bare monoclinic HfO2(-111), ordered monolayer of the sulfonic acid C10H5F17O3S (R-SO3H → RSO3* + H*, R = 1H,1H,2H,2H-perfluorodecyl, H* on a surface anion) by BEEF-vdW on rev-vdW-DF2 geometries (remark: not checked against measurements; a small difference, which magnifies errors) => differential reaction energy per molecule from 2.29 to 3.44 molecules/nm² (negative = favorable) -2.6 eV
pristine Cu(100), ordered monolayer of the alkyne C14H26 (R-C≡CH → RCC* + ½ H2, R = dodecyl) by BEEF-vdW on rev-vdW-DF2 geometries (remark: not checked against measurements; a small difference, which magnifies errors) => differential reaction energy per molecule from 3.94 to 4.51 molecules/nm² (negative = favorable) -1.2 eV, differential reaction energy per molecule from 4.51 to 5.26 molecules/nm² (negative = favorable) -1.9 eV
amorphous WO3 slab with a surface OH density of 4.1 per nm², modeling the native oxide on tungsten, inhibitor layer of butanethiol (bound by BuSH + OH* → C4H9S* + H2O), 1.46 nm² of surface per supercell by HSE06-D3(BJ)//r2SCAN+rVV10 (remark: r2SCAN+rVV10 missed its lab check on layers' densities and losses; one patch of a glass that a learned potential made; the full layer is unfavourable at 200 °C and 100 Pa; this layer may not form) => reaction energy per added molecule from 3.4 to 4.1 per nm² 0.11 eV
pristine Ru(0001), ordered monolayer of the thiol C7H8S (R-SH → RS* + ½ H2, R = benzyl) by r2SCAN+rVV10 on rev-vdW-DF2 geometries (remark: not checked against measurements; a small difference, which magnifies errors) => differential reaction energy per molecule from 3.17 to 3.97 molecules/nm² (negative = favorable) -2.4 eV, differential reaction energy per molecule from 3.97 to 4.54 molecules/nm² (negative = favorable) -1.7 eV
pristine W(110), ordered monolayer of the alkyne C8H6 (R-C≡CH → RCC* + ½ H2, R = phenyl) by optB88-vdW on rev-vdW-DF2 geometries (remark: not checked against measurements; a small difference, which magnifies errors) => differential reaction energy per molecule from 3.54 to 4.04 molecules/nm² (negative = favorable) -3.5 eV, differential reaction energy per molecule from 4.04 to 4.72 molecules/nm² (negative = favorable) -3.5 eV
bare TiN(100) surface, inhibitor layer of benzotriazole (bound by benzotriazole → C6H4N3* + ½ H2), 1.78 nm² of surface per supercell by optB88-vdW//r2SCAN+rVV10 (remark: r2SCAN+rVV10 missed its lab check on layers' densities and losses; its electronic state is in doubt) => reaction energy per added molecule from 3.4 to 3.9 per nm² -2.35 eV, reaction energy per added molecule from 3.9 to 4.5 per nm² -1.87 eV, reaction energy per added molecule from 4.5 to 5 per nm² -0.87 eV, reaction energy per added molecule from 5 to 5.6 per nm² 1.26 eV
alpha-cristobalite SiO2(101) with 4.9 surface NH2 sites/nm², inhibitor layer of butanethiol (bound by BuSH + NH2* → C4H9S* + NH3), 1.63 nm² of surface per supercell by optB88-vdW//r2SCAN+rVV10 (remark: r2SCAN+rVV10 missed its lab check on layers' densities and losses; the slab has a lower form; this layer may not form) => reaction energy per added molecule from 0 to 0.6 per nm² -0.32 eV, reaction energy per added molecule from 0.6 to 1.2 per nm² -0.34 eV, reaction energy per added molecule from 1.2 to 1.8 per nm² -0.40 eV, reaction energy per added molecule from 1.8 to 2.5 per nm² -0.24 eV, reaction energy per added molecule from 2.5 to 3.1 per nm² -0.40 eV, reaction energy per added molecule from 3.1 to 3.7 per nm² -0.45 eV
bare Mo(110) surface, inhibitor layer of acetylacetone (enol) (bound by Hacac → C5H7O2* + ½ H2), 1.54 nm² of surface per supercell by rev-vdW-DF2//r2SCAN+rVV10 (remark: r2SCAN+rVV10 missed its lab check on layers' densities and losses; this form may be reached only by further steps) => reaction energy per added molecule from 0 to 0.7 per nm² -3.01 eV, reaction energy per added molecule from 0.7 to 1.3 per nm² -3.02 eV, reaction energy per added molecule from 1.3 to 2 per nm² -2.99 eV, reaction energy per added molecule from 2 to 2.6 per nm² -2.30 eV, reaction energy per added molecule from 2.6 to 3.3 per nm² -1.09 eV, reaction energy per added molecule from 3.3 to 3.9 per nm² 0.10 eV
amorphous Al2O3 with 7.2 OH per nm², inhibitor layer of FC6H4NH2 (bound by FC6H4NH2 + OH* → C6H5NF* + H2O), 1.11 nm² cell by r2SCAN+rVV10 (remark: this method missed its lab check on layers' densities and losses; one patch of a glass that a learned potential made; the slab has a lower form) => reaction energy per added molecule from 0 to 0.9 per nm² 0.04 eV, reaction energy per added molecule from 0.9 to 1.8 per nm² 0.04 eV, reaction energy per added molecule from 1.8 to 2.7 per nm² 0.21 eV
bare Pt(111) surface, inhibitor layer of acetylacetone (enol) (bound by Hacac → C5H7O2* + ½ H2), 1.67 nm² of surface per supercell by r2SCAN+rVV10 (remark: this method missed its lab check on layers' densities and losses; the first product reacted further) => reaction energy per added molecule from 0 to 0.6 per nm² -1.41 eV, reaction energy per added molecule from 0.6 to 1.2 per nm² -1.38 eV, reaction energy per added molecule from 1.2 to 1.8 per nm² -1.25 eV, reaction energy per added molecule from 1.8 to 2.4 per nm² -1.01 eV, reaction energy per added molecule from 2.4 to 3 per nm² -0.30 eV
pristine Ag(111), ordered monolayer of the carboxylic acid C19H38O2 (R-COOH → RCOO* + ½ H2, R = octadecyl) by r2SCAN+rVV10 on rev-vdW-DF2 geometries (remark: not checked against measurements; a small difference, which magnifies errors) => differential reaction energy per molecule from 3.97 to 4.63 molecules/nm² (negative = favorable) -1.8 eV, differential reaction energy per molecule from 4.63 to 5.56 molecules/nm² (negative = favorable) -2.3 eV
bare NiSi(010) surface, indexed in Pnma with b as the shortest axis, inhibitor layer of (dimethylamino)trimethylsilane (bound by SiMe3(NMe2) → SiC5H14N* + ½ H2), 1.13 nm² of surface per supercell by rev-vdW-DF2//r2SCAN+rVV10 (remark: r2SCAN+rVV10 missed its lab check on layers' densities and losses; another form might fill its gaps; the full layer is bonded otherwise than a lone molecule; the slab has a lower form) => reaction energy per added molecule from 0 to 0.9 per nm² -1.48 eV, reaction energy per added molecule from 0.9 to 1.8 per nm² -0.22 eV
adsorbate-free monoclinic ZrO2(-111) surface, ordered monolayer of the amine C4H11N (R-NH2 → RNH2*, R = butyl) by rev-vdW-DF2 (remark: not checked against measurements; a small difference, which magnifies errors) => differential reaction energy per molecule from 2.25 to 4.51 molecules/nm² (negative = favorable) -1.0 eV
bare Au(111), ordered monolayer of the phosphonic acid C8H19O3P (R-PO(OH)2 → RPO3* + H2, R = octyl) by rev-vdW-DF2 (remark: not checked against measurements; without the herringbone reconstruction; a small difference, which magnifies errors) => differential reaction energy per molecule from 3.43 to 3.92 molecules/nm² (negative = favorable) 0.5 eV, differential reaction energy per molecule from 3.92 to 4.58 molecules/nm² (negative = favorable) 1.0 eV
bare rutile TiO2(110), ordered monolayer of the thiol C12H26S (R-SH → RS* + H*, R = dodecyl, H* on a surface anion) by optB88-vdW on rev-vdW-DF2 geometries (remark: not checked against measurements; sensitive to the slab's thickness; a small difference, which magnifies errors; at one density or more, protons moved, so the layer isn't quite the equation's product) => differential reaction energy per molecule from 2.61 to 3.49 molecules/nm² (negative = favorable) -2.4 eV
bare Co(0001), ordered monolayer of the alkyne C6H10 (R-C≡CH → RCC* + ½ H2, R = butyl) by r2SCAN+rVV10 on rev-vdW-DF2 geometries (remark: not checked against measurements; a small difference, which magnifies errors) => differential reaction energy per molecule from 3.81 to 4.76 molecules/nm² (negative = favorable) -2.2 eV, differential reaction energy per molecule from 4.76 to 5.44 molecules/nm² (negative = favorable) -1.3 eV